Calculated properties

formula & functional & remark & interface separation energy [J/m²] \\
\hline
monoclinic niobium ditelluride (10-1)/bixbyite dysprosium oxide (110) interface & r2SCAN+rVV10 & this method failed a lab check: work of separation & 0.52 \\